- BaCaAg2Sn2 (space group C2): BEEF-vdW V/N 28.9 Å³/atom
- BaCd2O3 (space group P-3m1): PET-OMAD-S (machine-learned potential) V/N 15.1 Å³/atom
- Ti2ZnGa (space group P4/mmm): r2SCAN V/N 15.3 Å³/atom
- Mn2FeGe (space group F-43m): PBEsol (remark: doubtful) V/N 11.2 Å³/atom